First-principles data

Formula & Space group & Case & Method & Defect formation energy [eV] \\
\hline
perovskite TmVO3 & - & neutral vacant oxygen site (Va_O), oxygen-rich environment & r2SCAN & 6.3 \\
CaPtIn2 & Cmcm & neutral In vacancy, In-rich & r2SCAN & 1.8 \\
BaCu2Te2 & Pnma & neutral Cu vacancy, Cu-rich & r2SCAN+rVV10 & -0.3 \\
monoclinic TlCu3Se2 & C2/m & neutral vacant copper site (Va_Cu), copper-rich environment & r2SCAN & -0.2 \\
rosiaite-type lead metaantimonate & - & neutral vacant oxygen site (Va_O), oxygen-rich environment & r2SCAN & 3.8 \\
rhombohedral NiSn(BO3)2 & R-3 & neutral vacant oxygen site (Va_O), oxygen-rich environment & r2SCAN+U & 5.7 \\
CdIn3AsTe4 & P1 & neutral Te vacancy, Te-rich & r2SCAN+rVV10 & 2.0 \\
Pb5TeS4 & R-3m & neutral Pb vacancy, Pb-rich & r2SCAN+rVV10 & 1.8 \\
Ni2VAl & Fm-3m & neutral Ni vacancy, Ni-rich & r2SCAN & 0.9 \\
trigonal Mn2Co3Si & P-3m1 & neutral vacant cobalt site (Va_Co), cobalt-rich environment & r2SCAN & 2.0 \\
tetragonal Cu2MgGeTe4 & I-42m & neutral vacant copper site (Va_Cu), copper-rich environment & r2SCAN+rVV10 & 0.2 \\
orthorhombic Ag2SiO3 (silver metasilicate) & P212121 & neutral vacant oxygen site (Va_O), oxygen-rich environment & r2SCAN & 3.6 \\
laffittite (AgHgAsS3) & - & neutral vacant sulfur site (Va_S), sulfur-rich environment & HSE06 & 1.2 \\
monoclinic Mg2HgSe3 & Cc & neutral vacant magnesium site (Va_Mg), magnesium-rich environment & r2SCAN+rVV10 & 4.9 \\
monoclinic Cu2ZnSiTe2Se2 & C2 & neutral vacant zinc site (Va_Zn), zinc-rich environment & r2SCAN+rVV10 & 1.2 \\
tetragonal Al4GeTe4 & I-4 & neutral vacant tellurium site (Va_Te), tellurium-rich environment & r2SCAN+rVV10 & 3.3 \\
Cd3ZnS4 & P-43m & neutral Zn vacancy, Zn-rich & r2SCAN & 4.7 \\
AgAuI4 & C2/c & neutral I vacancy, I-rich & r2SCAN+rVV10 & 1.1 \\
kesterite Ag2ZnSiSe4 & - & neutral vacant silver site (Va_Ag), silver-rich environment & r2SCAN & 0.7 \\
monoclinic V8GaC4 & C2/m & neutral vacant gallium site (Va_Ga), gallium-rich environment & LDA & 4.0 \\
rhombohedral Ti5Al2CN2 & R3m & neutral vacant nitrogen site (Va_N), nitrogen-rich environment & r2SCAN & 4.4 \\
Mn(BF4)F & C2/c & neutral Mn vacancy, Mn-rich & r2SCAN+U & 6.0 \\
tetragonal Y5CuTe4 & I4/m & neutral vacant tellurium site (Va_Te), tellurium-rich environment & r2SCAN & 4.1 \\
tetragonal Ga2Te5 (digallium pentatelluride) & I4/m & neutral vacant gallium site (Va_Ga), gallium-rich environment & r2SCAN+rVV10 & 2.9 \\